Formula	Symmetry	Theory	net magnetic moment μ [Bohr magnetons per atom]
RbOCN	Ima2	r²SCAN+rVV10	0.0
Cl4 Na1 Tl3	Pm$\bar{3}$m	DFT-r2SCAN	0.0
Br2 Nb1 Se2	C2/m	vdW-DF-cx	0.0
CsPd2H	Fd-3m	DFT-PBEsol	0.0